Simulation summary

| crystal | symmetry | theory | result |
|---|---|---|---|
| tetragonal MgAl2Se4 | P-42m, no. 111 | PET-OMAD-S (machine-learned potential) | stiffness matrix element C44 21.79 GPa; Poisson's ratio ν_H in the Hill approximation 0.293 |
| Ba2YO3F | P4/nmm | SevenNet-l3i5+D3(BJ) (machine-learned potential) | stiffness matrix element C44 26.25 GPa; Poisson's ratio ν_H in the Hill approximation 0.309; polycrystalline P-wave velocity 4.734 km/s; polycrystalline shear wave velocity 2.491 km/s; Θ_D (elastic) 310.9 K |